Simulation summary

According to r2SCAN, interstitial B at the coincidence interface of Al-terminated θ-CuAl2(001) with Ti(0001) (A = 1.08 nm² per solute, coincidence lattice of 3:15 surface meshes, azimuthal rotation 15°, Ti strained by 0.1% and -3.6%) (remark: not checked against measurements; an idealized interface, with no sites tried inside the Ti; the partner has distorted; may depend strongly on the coverage; the host has moments that may be an artifact; the interface was relaxed in a higher electronic state) has a segregation energy from an interstitial site in bulk CuAl2 (negative if bound) (most stable site) of -2.21 eV.